Computed values

formula  functional  area-specific resistance [fΩ m²]
Σ27(115) grain boundary in Cu with O atoms at interstitial sites 1 and 2  r2SCAN (CP2K, on a learned potential's structure, mesh ang: 28, transmission mesh ang: 130)  2.409
Mo Σ9(114) GB with interstitial S at site 2  r2SCAN (CP2K, on a learned potential's structure, mesh ang: 28, transmission mesh ang: 130)  1.109